Hg2Zn4S5Se (R3m), +2% biaxial strain in the (0001) plane / PET-OMat-S (machine-learned potential) / volume 23.5 Å³/atom
Ti6Ga2C (P4/mmm), +2% uniaxial strain along [001] / HSE06 / volume 15.2 Å³/atom
CdHg3Te2Se2 (C2) / PET-OMat-S (machine-learned potential) / formation energy -0.26 eV/atom
As5P3 (P3m1) / RPA@r²SCAN / energy of mixing from P and As in the P-3m1 structure 30.92 meV/atom